Calculated properties

formula, space group, functional, ε(0)
C₅H₆BiCl₄N, No. 9, r2SCAN and r2SCAN+rVV10, 7.2
RbFeCr₂O₈, No. 62, r2SCAN+U and HSE06, 10.9